Computed values

Fe2Nd2Si2C (C2/m, monoclinic); r²SCAN; bulk modulus B: 92 GPa
BiGa2As (R3m, rhombohedral); r²SCAN+rVV10; lightness (L*): 70; CIE 1976 a* coordinate: 1; CIE 1976 b* coordinate: 0.00; metric chroma C*_ab: 1
InPmK2Cl6 (R3, rhombohedral); r²SCAN+rVV10; hole effective mass in the ab plane: 1.9 m_e; effective mass of holes in the c direction: 2.4 m_e
Pd2Zr2Sc (P4/mbm, tetragonal); r²SCAN; wavelength of the reflectance dip: 420 nm; dip reflectance: 39 %